Calculated properties

Q: What does DFT (LDA) give for HfCrN2 (P-6m2)?
A: The near-Fermi-level density of states (DOS, window half-width ≈ 0.2 eV) is 0.544 states/eV per atom, the mean Fermi velocity ⟨vF⟩ is 2.690 10⁵ m/s, the spin polarisation near the Fermi level is 35.10 % and the largest single-site spin moment (m_max) is 1.699 Bohr magnetons.

Task: estimate the optB88-vdW result for Cu2CdSnO4 (I4mm) (pressurized to 15 GPa).
Answer: near-Fermi-level density of states (DOS, window half-width ≈ 0.2 eV) 0.372 states/eV per atom